At the scalar-relativistic r2SCAN level, the isolated neutral Ti–Sr diatomic system (lowest electronic state found, spin-unrestricted) shows a net number of unpaired spins at a separation of 1.2 Å of 4, a net number of unpaired spins at a separation of 1.3 Å of 4, a net number of unpaired spins at a separation of 1.4 Å of 4, a net number of unpaired spins at a separation of 1.5 Å of 4, a net number of unpaired spins at a separation of 1.6 Å of 4 and a net number of unpaired spins at a separation of 1.8 Å of 4.